Simulation summary

## orthorhombic Al5P2Sb3 (No. 44)
r²SCAN results
E_f: -0.41 eV per atom

## tetragonal Mn8In intermetallic (No. 139)
r²SCAN results
remark: doubtful: it includes the strain energy of another functional's geometry
E_f: 0.55 eV per atom

## TaNb3Cr3 (P6mm)
PET-OMat-S (machine-learned potential) results
E_f: 0.02 eV per atom

## monoclinic HgTeSe2 (No. 12), free-standing 2D crystal, layer count 1
PET-OMat-S (machine-learned potential) results
remark: doubtful: it includes the strain energy of another functional's geometry
E_f: -0.03 eV per atom

## monoclinic ZrSiP2 (No. 6)
r²SCAN results
E_f: -0.85 eV per atom

## monoclinic Hf6C5O (No. 12)
r²SCAN+D3(BJ)-ATM results
E_f: -1.49 eV per atom

## tetragonal TaRhAl2 intermetallic (No. 123)
r²SCAN results
E_f: -0.72 eV per atom

## orthorhombic RuNi2Pt3 intermetallic (No. 38)
HSE results
remark: doubtful: it includes the strain energy of another functional's geometry
E_f: -0.17 eV per atom

## trigonal TaNbCSe2 (No. 156)
rev-vdW-DF2 results
E_f: -0.85 eV per atom

## orthorhombic Co5Al2Ga4 intermetallic (No. 44)
OFR2 results
remark: doubtful: it includes the strain energy of another functional's geometry
E_f: -0.38 eV per atom

## Sn2Te2Se (R-3m)
HSE results
remark: doubtful: it includes the strain energy of another functional's geometry
E_f: -0.24 eV per atom

## tetragonal mercury magnesium zinc selenide Hg2MgZnSe4 (No. 82)
GGA-PBEsol results
E_f: -0.56 eV per atom

## hexagonal Au3Ag2In intermetallic (No. 187)
r²SCAN+SOC results
remark: doubtful: it includes the strain energy of another functional's geometry
E_f: 0.02 eV per atom

## Co2PtNi9 (P-3m1)
HSE results
E_f: -0.24 eV per atom

## Y2Hf3TiRh6 (I4mm)
SevenNet-0 (machine-learned potential) results
E_f: -0.88 eV per atom

## monoclinic strontium silver vanadium telluride SrAgVTe3 (No. 11)
r²SCAN results
remark: doubtful: it includes the strain energy of another functional's geometry
E_f: -0.85 eV per atom